crystal  space group  theory  static dielectric constant  lab value
RuOF  P4$_{2}$/m  r2SCAN and HSE06  9.6  -
Ga$_{2}$AlTe$_{3}$  C2/m  r2SCAN and r2SCAN+rVV10  10.0  -
TeO2  P-1  r²SCAN  19.0  TeO2 (P41212): static permittivity = 23.4 (single crystal, 298 K)
Y$_{3}$SbO$_{7}$  Cmcm  r²SCAN  24.5  -
YScO$_{2}$Se  P2$_{1}$/m  r²SCAN  17.2  -
Cu$_{2}$ZnSiSe$_{3}$S  Cm  r²SCAN  10.3  -
C$_{6}$H$_{5}$O$_{3}$PSn  Cc  r2SCAN and r2SCAN+rVV10  4.8  -
NaMn(SCN)3·3H2O  P-3, no. 147  r2SCAN+rVV10 and HSE06  6.3  -